Calculated properties

A neutral P vacancy defect (Vac_P) (site 3 of 3) in In7NP6 (Imm2) (28-atom cell, from the pure elements) was studied in GGA-PBEsol, where its defect formation enthalpy ΔHf equals 2.02 eV.
Within GGA-PBEsol, Hf4Bi5Sb3 (Fmm2) (remark: doubtful) is found to have an electronic DOS in a window of about ±0.4 eV centered on the Fermi energy of 0.361 states/eV per atom.
Within MS0, Zr substituting for Ca (Zr_Ca) in Ca2PtAu (Fm-3m) (1 in 16) is found to have an electronic DOS in a window of about ±0.4 eV centered on the Fermi energy of 0.468 states/eV per atom.
Within HSE, Cu8In6Sn6Bi3Sb (Pm) (remark: doubtful: it includes the strain energy of another functional's geometry) is found to have a Cu4In3Sn3Sb2–Cu4In3Sn3Bi2 mixing energy (R3m endmembers as reference) of -1.646 meV/atom.
Within N12, the (010) surface plane of sodium cyanamide (C2/m) (14.8 Å film) (remark: doubtful: it includes the strain energy of another functional's geometry) is found to have a surface energy per unit area of 0.26 J/m^2.
BaLiCuAs2 (P4/nmm) was studied in PBEsol+D3(BJ), where its electronic DOS in a window of about ±0.4 eV centered on the Fermi energy equals 0.393 states/eV per atom.
Within PET-OMat-S (machine-learned potential), Na10CuAgAs4 (P2/m) is found to have a transverse elastic wave velocity in the polycrystal of 1.977 km/s and an elastic-constant Debye temperature TD of 228.5 K.
Within HSE, Li substituting for Sc (Li_Sc) in scandium orthoaluminate perovskite (Pnma) (1 in 8) is found to have a calculated largest energy gap near the Fermi level of 4.718 eV, a calculated HOMO-LUMO gap of 1.509 eV, a total spin moment ms of the cell of 2 μB and a maximum site-projected spin moment of 0.686 μB.
The (110) surface plane of Nb4W3Mo4 (C2/m) (8.9 Å film) was studied in r²SCAN, where its mean nearest-neighbor separation equals 2.671 Å, its slab thickness d between the centres of the outermost atoms equals 8.185 Å and its smallest interatomic separation equals 2.595 Å.
A neutral Zn vacancy defect (Vac_Zn) (site 2 of 3) in Mg3Zn3S4Se2 (Cm) (36-atom cell, from the pure elements) was studied in mBEEF (remark: doubtful: it includes the strain energy of another functional's geometry), where its defect formation enthalpy ΔHf equals 3.88 eV.
The (10-10) surface plane of Ti6In2N (P-3m1) (10.2 Å film) was studied in LDA, where its work function φ equals 4.33 eV.
Within r²SCAN, the (010) surface plane of Au3Ge2 (P-1) (10.5 Å film) is found to have an electronic DOS in a window of about ±0.2 eV centered on the Fermi energy of 0.383 states/eV per atom.